Computed values

tetragonal tantalum metal (Ta) [P42/mnm], H hopping between interstitial positions, tunneling neglected, fastest direction, almost isotropic, at 1 bar H2, assuming a dilute solution and no compound formation; RPBE + harmonic transition-state theory on rescaled r2SCAN geometries and vibrations (remark: the same calculation in r2SCAN missed its lab check on activation energies; beyond the dilute limit, so only a formal value); log10 permeability in atoms/(m·s) at 100 °C 17.8; log10 permeability in atoms/(m·s) at 400 °C 18.2
monoclinic hafnium dioxide, La–Zr complex (La_Hf–Zr_Hf), charge +2, spin 3/2, about C1 symmetry, nucleus: O with 2 Hf at 2.05 to 2.11 Å, 1 O at 2.10 Å and 1 La at 2.34 Å, 6.03 Å from the atom with the most spin; DD-PBE0 on HSE06 geometries; a_iso(¹⁷O) -18.1 MHz; anisotropic part b of the ¹⁷O hyperfine interaction (A∥ = a_iso + 2b) -26.7 MHz; ¹⁷O quadrupole coupling constant -8.05 MHz; local spin population from Voronoi analysis 0.482 electrons
CH3CHCH2 adsorbed on Al-terminated NiAl(100); r2SCAN+rVV10//rev-vdW-DF2 (remark: the same calculation in rev-vdW-DF2 missed its lab check on binding energies); Gibbs free energy change on adsorption (harmonic) at 200 °C and 10 Pa -0.52 eV; Gibbs free energy change on adsorption (harmonic) at 300 °C and 10 Pa -0.25 eV; Gibbs free energy change on adsorption (harmonic) at 400 °C and 10 Pa 0.02 eV
corundum-type gallia, vanadium substitutional on Ga; r2SCAN; nearest-neighbour distance d_NN of V (neighbour: O), charge +2 1.77 Å; off-center displacement of V (charge state +2) 0.01 Å; nearest-neighbour distance d_NN of V (neighbour: O), charge +1 1.80 Å; off-center displacement of V (charge state +1) 0.06 Å; nearest-neighbour distance d_NN of V (neighbour: O), charge 0 1.97 Å; off-center displacement of V (charge state 0) 0.04 Å
short-circuited IrO2(100)/Hf0.5Zr0.5O2(001)/IrO2(100) capacitor with a polar Pca2_1 film and O-terminated electrodes, 8 cation planes thick, ordered alloy, rutile IrO2 strained to fit the film, abrupt single-domain model, polarization counted from cubic fluorite, with 1/2 N added for each outermost cation at its top interface, polarized away from the top interface, at the interface that the polarization points away from; r2SCAN+rVV10 (remark: not checked against measurements; an electrode reconstructed; the film reconstructed here); O–O contact density across the film/electrode interface 1.3 per nm²; d_min(film O–electrode O) 1.45 Å; mean interfacial contact distance d(O–O) between film and electrode 1.45 Å; surface density of contacts between the film's N and the electrode's Ir 3.8 per nm²; minimum distance between N in the film and Ir in the electrode 1.85 Å; average contact length d_avg from nitrogen in the film to iridium in the electrode 1.89 Å
gaseous BMe2Ph, name: dimethyl(phenyl)borane; ωB97X-D3(BJ); zero-point energy 4.615 eV
Ge(100)-2×1 with the dangling bond of every dimer atom saturated by one F, etch step (*Ge)GeF3 + HCl(g) → *GeH + GeClF3(g) (HCl breaking the last Ge-Ge back bond; once the site has reacted with 2 F2), simulation box with 1.28 nm² in-plane area; rev-vdW-DF2//r2SCAN+rVV10 (remark: r2SCAN+rVV10 missed its lab check on barriers; a better way to the gas may need less; other bonds change too); ΔE_overall (maximum of later-state minus earlier-state energy, incl. desorption) 1.48 eV
wurtzite zinc(II) oxide, Ag–N complex (Ag_Zn–N_O), charge 0, spin 1, about C1 symmetry, nucleus: O with 3 Zn at 1.94 to 1.95 Å and 1 Ag at 2.23 Å, 3.46 Å from the atom with the most spin; HSE06 (remark: the ground state is unsure); smallest-magnitude principal value of the ¹⁷O hyperfine tensor -1.65 MHz; ¹⁷O HFC principal value A_ii (second largest in magnitude) -3.77 MHz; oxygen-17 hyperfine interaction tensor eigenvalue farthest from zero -16.8 MHz; core spin-polarisation contribution to A_iso(¹⁷O) 4.63 MHz
surface formed by adsorbing HCl on bare GaAs(110) at an areal density of 4.4 nm⁻², periodic surface cell, 1.35 nm² in area; HSE06//r2SCAN+rVV10 (remark: r2SCAN+rVV10 missed its lab check on level shifts); valence band edge of the top half of the slab, referenced to the vacuum level -6.47 eV; conduction band minimum of the slab's upper half relative to vacuum -4.46 eV
non-crystalline Ga-Zn oxide of metal composition Ga:Zn = 1:5, Zn atom (neighbours O at 1.87 and 1.99 Å; nearest metal Zn at 2.98 Å; 3.3 Å from the defect) with the most spin in its sphere at an O vacancy holding one H (charge 0; as H on metal; the missing O was bonded to 2 Ga and 1 Zn; nearest metals Ga at 1.7 Å, Zn at 2.0 Å, Ga at 2.9 Å, Zn at 3.0 Å and Zn at 3.3 Å); LAK on r2SCAN geometries (remark: not checked against measurements; a learned potential made the glass; it may ionize in a larger cell; the isotropic part lacks core polarization; this form is never the stable one in HSE06); Fermi contact term a_iso for ⁶⁷Zn 656 MHz; ⁶⁷Zn hyperfine coupling A_xx (smallest-magnitude principal value) 647 MHz; principal ⁶⁷Zn hyperfine coupling constant of intermediate magnitude 647 MHz; ⁶⁷Zn hyperfine tensor eigenvalue of greatest magnitude 674 MHz
Ru(CO)4/RuAl(110) with mixed Al/Ru termination; detailed balance with unit sticking on optB88-vdW//rev-vdW-DF2 (remark: the same calculation in rev-vdW-DF2 missed its lab check on binding energies; a bond is so stretched that an adsorbate may be little more than its pieces; a ligand is bound by another atom than usual); log10 k_des (s⁻¹) at 200 °C -32.3; log10 k_des (s⁻¹) at 300 °C -23.1; log10 k_des (s⁻¹) at 400 °C -16.6
Ni36Al24O40 in the amorphous state, melt-quenched, ferromagnetic initial moments; PBEsol (remark: its elements have begun to separate, so it may depend on the cell's size; one sample has a void; a learned potential made the glass); gravimetric density 4.90 g/cm^3